Within rev-vdW-DF2, W(CH₃)Br on the (110) surface of tungsten is found to have a shortest adsorbate-surface W-W bond length of 2.52 angstrom, a shortest Br-W distance (adsorbate Br, surface W) of 2.76 angstrom, a shortest C-W distance (adsorbate C, surface W) of 2.44 angstrom, a shortest H-W distance (adsorbate H, surface W) of 2.10 angstrom, an intramolecular W–Br bond length of the adsorbed species of 2.53 angstrom and an intramolecular W–C bond length of the adsorbed species of 2.14 angstrom.